[TASK] chalcopyrite AlAgS2 (space group I-42d, No. 122): calculated band gap = 3.54 eV [measured: band gap = 3.13 eV (chalcopyrite)]